First-principles data

Task: estimate the WC result for a sheet of Nb2STeSe2 (remark: doubtful: it includes the strain energy of another functional's geometry).
Answer: ΔE_mix vs. isostructural 2D Nb₂SSe₃ and 2D Nb₂STe₃ -3.998 meV per atom

Task: estimate the r²SCAN+D3(BJ) result for Ba2N [R-3m].
Answer: DOS within ~0.4 eV of EF 0.473 states/eV per atom

Task: estimate the r²SCAN+rVV10 result for a 2D sheet of 2H-tungsten ditelluride [P6₃/mmc, no. 194] (layer count 1).
Answer: valence band maximum below the vacuum level 4.88 eV

Task: estimate the RPBE result for the (001) surface of TiGeSi [C2/c] (6.5 Å film) (remark: doubtful: it includes the strain energy of another functional's geometry).
Answer: γ_surf 1.49 J/m^2

Q: What does PET-OMat-S (machine-learned potential) give for a neutral tin-site vacancy (V_Sn) (next to 2 S and 4 Se) in a sheet of SSeSn (27-atom cell, μi = μi(pure element))?
A: The E_f is 3.47 eV.

Task: estimate the MACE-MPA-0 (machine-learned potential) result for neutral oxygen in an interstitial position (Oᵢ) in tetragonal cadmium indium selenide (CdIn₂Se₄) [P4̄2m, no. 111] (28-atom cell, μi = μi(pure element)).
Answer: E_f -0.47 eV

Q: What does DFT-LDA give for monoclinic CaF₁₂Mg₇O₂ [Pm, no. 6] (remark: doubtful: the cell isn't fully relaxed)?
A: The heat of formation is -3.53 eV atom⁻¹.

Q: What does PW91 give for a neutral zinc antisite on the tin site (Zn_Sn) in rhombohedral zinc metastannate (ZnSnO₃) [R32, no. 155] (40-atom host supercell) (remark: doubtful: a missing or small moment may come from starting with too little spin, or none)?
A: The total spin moment per cell is 0.000 μB and the maximum local spin moment is 0.000 μB.

Q: What does DFT (PBEsol) give for the (0 1 0) surface plane of orthorhombic C₃Ta₂V [Immm, no. 71] (film 8.7 angstroms in thickness)?
A: The electron work function is 3.82 eV.

Q: What does PBE+D3(BJ) give for sulfur-site arsenic (As_S) (next to 3 Zr) in trigonal ordered Zr₀.₅Ti₀.₅S₂ [P3̄m1, no. 164] (substitution level 1/16) (remark: doubtful)?
A: The total spin moment per cell is 0.347 μB and the maximum local spin moment is 0.067 μB.

Q: What does PBE+D3(BJ) give for monoclinic S₂Se₂SnZr [Pm, no. 6]?
A: The volume per atom is 23.9 Å^3/atom.

Q: What does r2SCAN meta-GGA give for hexagonal ordered Ta₀.₅Nb₀.₅P [P6̄m2, no. 187] (remark: doubtful)?
A: The DOS within ~0.2 eV of EF is 0.154 states/eV per atom.

Task: estimate the r2SCAN meta-GGA result for trigonal CGe₂Si₃ [P3m1, no. 156] (remark: doubtful: it includes the strain energy of another functional's geometry).
Answer: heat of formation 0.34 eV atom⁻¹

Q: What does r2SCAN meta-GGA give for trigonal CdMnTe₂ [P312, no. 149] (remark: not the ground state; doubtful: it includes the strain energy of another functional's geometry)?
A: The heat of formation is -0.43 eV atom⁻¹.

Q: What does DFT (PBEsol) give for the (0 0 1) surface plane of orthorhombic PtSn₄ [Ccce, no. 68] (film 6.4 angstroms in thickness)?
A: The γ_surf is 0.77 J/m^2.

Q: What does HSE06@PBE give for the (010) surface of In2AlAsSb2 [Imm2] (19.8 Å film)?
A: The computed bandgap is 0.83 eV.